Relaxed structures from a DFT study of N on Se's site next to Ta on W's site in WSe2 (P63/mmc); 2H polytype, at the measured lattice

They can include metastable forms, forms that only their symmetry keeps from distorting, and reference structures, such as a clean host or a free molecule. Many lattices were held, and may come from another functional. Learned potentials proposed many of the starting structures, and made any amorphous part.

A supercell with the defect (1 N, 79 Se, 1 Ta and 39 W atoms), relaxed in r2SCAN:
120
Lattice="6.564 -11.3692 0 3.282 0 12.96 -11.487 -8.5269 0" pbc="T T T"
Se 3.238 -13.287 1.342
Se -3.302 -18.956 1.6
Se -4.93 -16.095 1.595
Se -1.666 -16.118 1.582
Se -6.562 -13.257 1.594
Se -3.289 -13.261 1.594
Se -0.021 -13.268 1.58
Se -8.197 -10.423 1.598
Se -4.92 -10.417 1.598
Se -1.639 -10.419 1.6
Se 1.637 -10.432 1.597
Se 4.912 -10.392 1.588
Se -6.578 -7.581 1.595
Se -3.285 -7.576 1.599
Se -0.006 -7.577 1.604
Se 3.275 -7.564 1.586
Se -4.941 -4.752 1.58
Se -1.656 -4.729 1.596
Se 1.647 -4.744 1.587
Se 0.018 -1.912 1.588
W -0.021 -15.167 3.241
W 1.718 -12.405 3.202
Ta 4.807 -12.38 3.234
W -3.322 -3.674 3.201
W -4.934 -17.986 3.264
W -1.66 -18.005 3.262
W -6.573 -15.153 3.263
W -3.287 -15.156 3.263
W -8.205 -12.319 3.263
W -4.921 -12.312 3.266
W -1.644 -12.319 3.259
W -9.84 -9.484 3.263
W -6.561 -9.471 3.268
W -3.278 -9.47 3.266
W 0.008 -9.483 3.264
W 3.27 -9.452 3.256
W -4.933 -6.632 3.258
W -1.651 -6.615 3.263
W 1.642 -6.626 3.264
W 0.008 -3.805 3.255
N 3.248 -13.28 4.144
Se -3.301 -18.954 4.927
Se -4.931 -16.096 4.931
Se -1.649 -16.107 4.928
Se -6.563 -13.259 4.933
Se -3.278 -13.263 4.932
Se 0.043 -13.272 4.898
Se 1.671 -10.49 4.897
Se -8.201 -10.425 4.932
Se -4.918 -10.416 4.936
Se -1.632 -10.426 4.93
Se 4.892 -10.428 4.914
Se -6.574 -7.571 4.931
Se -3.289 -7.564 4.929
Se -0.003 -7.576 4.926
Se 3.273 -7.57 4.934
Se -4.913 -4.693 4.897
Se -1.689 -4.67 4.897
Se 1.641 -4.739 4.933
Se -0.026 -1.911 4.914
Se -1.639 -18.002 8.049
Se 0.004 -15.157 8.047
Se 3.28 -15.154 8.042
Se -1.638 -12.317 8.05
Se 1.644 -12.321 8.044
Se 4.917 -12.32 8.04
Se -6.563 -9.474 8.05
Se 0.002 -9.476 8.047
Se 3.281 -9.477 8.042
Se 6.565 -9.474 8.044
Se -4.922 -6.631 8.049
Se -1.643 -6.633 8.044
Se 1.639 -6.635 8.044
Se 4.923 -6.631 8.049
Se -0.002 -3.79 8.041
Se 3.286 -3.789 8.046
Se 1.638 -0.949 8.045
Se -3.281 -15.157 8.051
Se -4.92 -12.316 8.052
Se -3.28 -9.475 8.051
W -1.64 -16.105 9.717
W 1.645 -16.104 9.716
W -3.28 -13.263 9.72
W 0.002 -13.264 9.716
W 3.28 -13.266 9.716
W -4.922 -10.42 9.72
W -1.637 -10.422 9.718
W 1.644 -10.423 9.715
W 4.922 -10.422 9.709
W 8.204 -10.421 9.713
W -6.564 -7.579 9.718
W -3.281 -7.58 9.716
W -0.001 -7.579 9.714
W 3.28 -7.581 9.713
W 6.563 -7.581 9.715
W -1.644 -4.737 9.709
W 1.643 -4.739 9.709
W 4.924 -4.736 9.719
W -0.005 -1.895 9.712
W 3.281 -1.896 9.714
Se -1.642 -18.001 11.386
Se -3.282 -15.16 11.387
Se 0.003 -15.159 11.386
Se 3.285 -15.159 11.386
Se -4.922 -12.316 11.389
Se -1.637 -12.317 11.388
Se 1.642 -12.317 11.386
Se 4.92 -12.313 11.378
Se -6.566 -9.474 11.388
Se -3.279 -9.473 11.388
Se 0.004 -9.473 11.385
Se 3.284 -9.474 11.384
Se 6.562 -9.476 11.383
Se -4.922 -6.633 11.386
Se -1.641 -6.63 11.383
Se 1.643 -6.632 11.383
Se 4.921 -6.634 11.385
Se 0 -3.797 11.375
Se 3.279 -3.791 11.384
Se 1.642 -0.947 11.38
